According to r2SCAN, substitutional Al at the Ir site of the Σ5 (310)[001] symmetric tilt grain boundary in CsCl-type IrAl (on an Ir site 1.3 Å from the boundary plane, one antisite atom per 0.85 nm²) (remark: not checked against measurements) has a ΔE_seg from a substitutional site in bulk IrAl (negative = attractive) of -1.67 eV.